When hole transport in Mg2S2SeZn (space group Cmc2_1) is calculated with HSE06 + SOC, the maximum S²σ/τ at 300 K is 7.7 ×10¹⁰ W/(m K² s), the maximum S²σ/τ at 600 K is 21 ×10¹⁰ W/(m K² s) and the maximum S²σ/τ at 900 K is 33 ×10¹⁰ W/(m K² s).